| Formula | Symmetry | Case | Method | Surface energy per unit area [J m-2] |
|---|---|---|---|---|
| TlAgCd2Se4 | I-42m | (110) surface | r²SCAN | 0.32 |
| hexagonal VMnP | P-62m, No. 189 | (10-11) surface plane | r²SCAN+rVV10 | 2.27 |
| triclinic SnSi2O6 | P-1, No. 2 | (001) surface plane | r²SCAN+rVV10 | 0.13 |
| orthorhombic RaSiSe3 | Pnma, No. 62 | (001) surface plane | r²SCAN | 0.27 |